First-principles data

solid Gd(C12H22NO2)3 (C12H22NO2 has SMILES CCC(C=C([O-])C(C)(C)C)=NCCOC), hypothetical molecular crystal, P$\bar{1}$, primitive cell containing 2 f.u., structure prototype: the Nd analog by rev-vdW-DF2 => density 1.352 g/cm³
gas-phase dissociative electron attachment e⁻ + GeCl3(NHtBu) → GeCl3 + NHtBu⁻ by r²SCAN-D4//ωB97X-D3(BJ) (remark: not checked against measurements) => thermochemical threshold energy at 0 K 2.44 eV
reaction AlCpI* → AlI* + (Cp)* on Al-terminated Al3Ti(110) by harmonic transition-state theory on rev-vdW-DF2 (remark: this method missed its lab check on barriers) => log10 of the forward rate constant in s⁻¹ (200 °C) 6.9, log10 of the forward rate constant in s⁻¹ (300 °C) 7.9, log10 of the forward rate constant in s⁻¹ (400 °C) 8.6, log10 of the backward rate constant in s⁻¹ (300 °C, per site at unit coverages) 10.7
F at the Σ7 (21-30)[0001] symmetric tilt grain boundary in hcp Ru, substituting for Ru, 3.28 solute atoms per nm² by r²SCAN + Landauer transport (remark: this method missed its lab check on pure metals' clean boundaries; the solute changed the boundary's structure) => specific resistance added to the clean boundary's 0.037 fΩ m², specific resistance 0.614 fΩ m², mean electron reflection probability 47.3 %, Landauer conductance per area 0.7714 ×10¹⁵ S/m²